Task: estimate the DFT (r2SCAN) result for Al3B8 (Pmmm).
Answer: density ρ 2.79 g/cm^3, cohesion energy 5.43 eV/atom and DOS at the Fermi level 0.192 per eV per atom